MS2 predicts that the (100) facet of Na3PSe4 (P-421c) (11.1 Å film) has an electron affinity of 3.69 eV.

DFT (r2SCAN) gives Sb at the Sn position (next to 6 Se) in TiSn3S4Se4 (P3m1) (1 in 9) (remark: doubtful: it includes the strain energy of another functional's geometry) a substitution energy of 0.93 eV.

PET-MAD-S 1.6 (machine-learned potential) predicts that a neutral S monovacancy (site 2 of 2) in SnSSe (P3m1) (24-atom cell, from the pure elements) (remark: doubtful: it includes the strain energy of another functional's geometry) has a formation energy of 1.72 eV.

SevenNet-0 (machine-learned potential) predicts that the (111) surface of diamond cubic Si (Fd-3m) (12.6 Å film, hydrogen-capped) has a surface energy relative to the bulk and H2 molecules of -0.038 J/m².

DFT (PBEsol) predicts that the (111) surface of HfIr3 (Pm-3m) (4.5 Å film) has a density of states within about 0.2 eV of the Fermi level of 0.791 states/eV per atom.

DFT (PBE) gives the (10-10) facet of wurtzite MgTe (4.0 Å film) a surface energy of 0.25 J/m2.

DFT (PBEsol) predicts that a neutral O monovacancy (next to 2 Hf and 1 Zr) in Hf2ZrSnO8 (Pmmm) (24-atom cell, from the pure elements) has a formation energy of 6.99 eV.

RPBE gives a neutral Mg monovacancy in ordered Mg0.5Zn0.5O (P-4m2) (64-atom cell, from the pure elements) (remark: doubtful: it includes the strain energy of another functional's geometry) a formation energy of 8.08 eV.

DFT (r2SCAN) predicts that CoNi3 (Cmmm) has a density of states within about 0.4 eV of the Fermi level of 1.014 states/eV per atom, a spin polarisation near the Fermi level of -73.34 % and a largest spin moment on one atom of 1.928 μB. Measurements on CoNi3 (Fm-3m) find an ordered moment of 1.9 μB (for Co, neutron diffraction).

DFT (PBEsol) predicts that Ga at the Cu position in CoRuCuAl (I-4m2) (1 in 8) (remark: doubtful) has a net spin moment of the cell of 12.93 μB.

DFT-LDA gives an ultrathin sheet of CoC2N2S2 (C2/m) (1 layer) a work function of 4.90 eV.

DFT (PBEsol) predicts that an ultrathin sheet of AlN has an electron affinity of 2.45 eV.